Simulation summary

| Formula | System | Functional | Remark | Dissociation energy at 0 K [eV] |
|---|---|---|---|---|
| gas-phase dissociation SiH2(PMe3)⁻ (in loosely held pieces) → SiH2⁻ + PMe3 | - | ωB97M-V//ωB97X-D3(BJ) | not checked against measurements; the ion is at best metastable; a dipole-bound anion wouldn't show in this basis | 0.22 |
| gas-phase Co⁻ formation from Co(NH<sub>2</sub>)⁻ by NH<sub>2</sub> elimination | - | ωB97M-V//ωB97X-D3(BJ) | not checked against measurements | 2.84 |
| SnHI<sub>2</sub>⁻ + H dissociation channel of isolated SnH<sub>2</sub>I<sub>2</sub>⁻ | - | ωB97M-V//ωB97X-D3(BJ) | not checked against measurements | 1.35 |
| gas-phase reaction YH<sub>2</sub>(NH<sub>2</sub>)⁻ → YH(NH<sub>2</sub>) + H⁻ | - | ωB97M-V//ωB97X-D3(BJ) | not checked against measurements | 2.85 |
| reaction WCl<sub>2</sub>(OH)⁺(g) → WCl<sub>2</sub>⁺(g) + OH(g) | - | ωB97M-V//ωB97X-D3(BJ) | not checked against measurements; a ground state's spin is unsure | 5.19 |
| gas-phase dissociation CH2NMe2⁺ → NMe2 + CH2⁺ | parent molecule: dimethylaminomethyl radical | ωB97M-V//ωB97X-D3(BJ) | not checked against measurements | 8.89 |
| gas-phase dissociation InMe(OH)⁻ → In(OH) + CH3⁻ | - | ωB97M-V//ωB97X-D3(BJ) | not checked against measurements | 2.26 |
| dissociation of gas-phase GaF<sub>2</sub>Br⁺ into GaFBr⁺ and F | - | ωB97M-V//ωB97X-D3(BJ) | not checked against measurements | 2.20 |